DFT results

According to r2SCAN+D3(BJ), Ta₅S₈ [C2/m] has a shortest bond length from S to its first coordination sphere of 2.423 Å and a largest S–ligand distance in the first coordination shell of 2.531 Å.